Calculations on In₃AlGa₂As₆ (space group P31m) with DFT-PBEsol yield an energy of formation of -0.24 eV per atom.
With GW (G0W0 from PBE), we obtain for ordered Hf₀.₅Zr₀.₅NF (space group P4̄m2) (uniaxially strained by +1% along [110]) a computed band gap of 4.70 eV.
With SevenNet-l3i5 (machine-learned potential), we obtain for ordered ScIn₀.₅Ga₀.₅O₃ (space group P3̄m1) a shear modulus (Hill average) of 42.26 GPa, a Young's modulus (Hill average) of 116.1 GPa, an elastic constant C11 of 223.7 GPa, an elastic constant C12 of 181.2 GPa, an elastic constant C13 of 82.56 GPa and an elastic constant C33 of 247.5 GPa.
With PET-OMat-S (machine-learned potential), we obtain for ordered Ba₀.₅Sr₀.₅TiO₃ (space group Cm) (under +4.5% shear between [100] and [010]) an energy relative to the unstrained cell of 1.057 meV/atom and a shear stress of 0.890 GPa.